DFT (LDA) run on CaCoNiGe2 [I-4m2], -1% biaxial strain in the (001) plane (remark: doubtful) finished: total energy per atom referenced to zero strain = 1.060 meV/atom, mean in-plane stress (negative in compression) = -1.389 GPa
DFT-r2SCAN run on Na3SbF6 [R3] finished: cell volume per atom = 13.8 Å³ per atom
BEEF-vdW run on In9PdNi5 [P31m] finished: density of electronic states g(E) within roughly 0.4 eV on either side of the Fermi level = 0.336 states/eV per atom
DFT-r2SCAN run on Pd4ZnAg2 [Immm] finished: D_calc = 10.93 g cm⁻³, average nearest-neighbour interatomic distance = 2.720 Å, a = 2.893 Å, length of lattice vector b = 3.629 Å, unit-cell edge length c = 20.45 Å, mean bond length between the Zn site and its 12 nearest neighbours = 2.755 Å